{"compound": "HgCd3S3Se", "space_group": "Amm2", "system": "neutral antisite mercury on the selenium sublattice, 32-atom supercell, referenced to the pure elements", "method": "LDA", "remark": "doubtful: it includes the strain energy of another functional's geometry", "ΔEf [eV]": 3.2}
{"compound": "ZnCu4Sr2Si3", "space_group": "P-4m2", "system": "neutral copper interstitial, 30-atom supercell, referenced to the pure elements", "method": "SevenNet-l3i5 (machine-learned potential)", "ΔEf [eV]": 1.1}